compound & space group & case & functional & remark & result \\
\hline
BaMg$_{2}$Ge$_{2}$ & I4/mmm & - & r²SCAN & - & temperature coefficient of resistance (TCR) at 300 K 0.35 % per K; resistivity ρ at T = 77 K 12 μΩ-cm; current-weighted carrier mean free path ℓ (300 K) 11 nm; Drude scattering time τ at 300 K 20 fs; electronic thermal conductivity from the Wiedemann–Franz law at 300 K 11 W/m-K; plasma frequency 1.9 eV \\
Na4BaCl6 & Cmcm & at 300 K & r²SCAN+rVV10 & - & 50% quantile of the κ$_{L}$-weighted phonon frequency distribution 56 cm-1; 90% quantile of the κ$_{L}$-weighted phonon frequency distribution 141 cm-1 \\
MnC4N6 & P42/mnm, No. 136 & - & r²SCAN and HSE06 & - & ε$_{∞}$ 2.58; ionic dielectric constant ε$_{ion}$ 1.86; index of refraction 1.61; refractive index anisotropy (Δn) 0.425; reflectivity below the band gap 0.054; electronic polarizability 15.0 Å³ per formula unit \\
Pr$_{2}$Ti$_{2}$O$_{5}$S$_{2}$ & I4/mmm & - & r²SCAN & 4f levels left out & energy above the convex hull 0.0 meV per atom; mass density 4.95 g/cm3 \\
Sr$_{2}$Zn$_{2}$O$_{2}$TeSe & P3m1 & - & r²SCAN & without LO-TO splitting & highest optical phonon frequency at Γ 593 cm-1 \\
BaMg2Ga2N4 & Cm & - & r²SCAN & - & wavenumber of the most intense Raman band 210 cm-1; percentage of the total Raman spectral area in the strongest line 9; absolute Raman efficiency of the dominant peak 61 ×10⁻⁹ per cm per sr; Raman efficiency summed over all modes 660 ×10⁻⁹ per cm per sr; average electronic permittivity ε$_{el}$ 5.79 \\
melilite-type Er$_{2}$Be$_{2}$GeO$_{7}$ & - & at 300 K & r²SCAN & - & lattice thermal conductivity along the a axis 4.0 W/m-K; LTC along the b-axis 4.0 W/m-K; κ$_{ph}$ ∥ c 5.5 W/m-K \\
NiInCr$_{4}$Se$_{8}$ & F$\bar{4}$3m & - & r²SCAN & - & arithmetic mean of the phonon frequencies 173 cm-1; first-moment Debye temperature 333 K; width of the widest forbidden frequency range between phonon bands 0 cm-1; ZPE 32.3 meV per atom; constant-volume specific heat (Cv, 298 K) 0.323 J/(g K) \\
BaMgB2O5 & P21/c, No. 14 & 600 K & r²SCAN & - & lattice thermal conductivity κ$_{L}$ 1.2 W/m-K; lattice contribution to thermal conductivity in the isotopically pure limit 1.2 W/m-K; lattice thermal conductivity κ$_{L}$ for 100 nm grains 1.1 W/m-K; lattice heat diffusivity 0.42 mm²/s; ρc_v 2.84 MJ/(m³ K); mode-heat-capacity-weighted average anharmonic linewidth as a percentage of frequency 6.2 \\
Ba$_{3}$Co$_{2}$RuO$_{9}$ & Cm & at 300 K & r²SCAN+U & - & third-order force as a percentage of the second-order force for classical thermal displacements 16; four-phonon share of heat-carrying phonon scattering in per cent 7; percent of lattice heat conduction due to interband phonon tunneling 9 \\
SrZrN$_{2}$ & R$\bar{3}$m & - & r²SCAN & - & low-frequency dielectric constant 178.0 \\
TiGeSi & C2/c & - & r²SCAN & - & phonon energy at which the cumulative resistivity at 77 K reaches 50% of its total 20 meV \\